[rev-vdW-DF2] AlCl3 adsorbed on Al-terminated Al3Ta(110): shortest bond from adsorbate Al to surface Ta = 2.74 Å, shortest bond from adsorbate Al to surface Al = 2.96 Å, shortest bond from adsorbate Cl to surface Al = 2.39 Å, longest Al-Cl bond length within the adsorbate = 2.34 Å